InGaSSe, 2D form, untwisted bilayer, Se facing a hollow of the other layer
functional: HSE06+D3(BJ)
remark: doubtful
CBM depth below vacuum: 4.51 eV